Simulation summary

Within r2SCAN+rVV10, W2ZrO7 (Pc, #7) is found to have a density of 8.24 g/cm3, a ΔE vs. competing phases of 50 meV atom⁻¹, a cohesive energy E_c of 6.95 eV per atom and a DOS at E_F of 0.12 per eV per atom. magnesium diphosphate (P4_2/ncm, #138) was studied in r2SCAN+rVV10, where its density equals 1.78 g/cm3, its ΔE vs. competing phases equals 159 meV atom⁻¹ and its cohesive energy E_c equals 5.45 eV per atom. Experimentally, Mg2P2O7 (monoclinic, P21/c) has a density of 3.058 g/cm³. TiCrCuO4 (Cm, #8) was studied in r2SCAN+U, where its density equals 4.95 g/cm3 and its ΔE vs. competing phases equals 47 meV atom⁻¹. Within r2SCAN, CoMnLiGe (F-43m, #216) is found to have a density of 6.76 g/cm3, a ΔE vs. competing phases of 132 meV atom⁻¹, a cohesive energy E_c of 3.54 eV per atom and a DOS at E_F of 0.44 per eV per atom.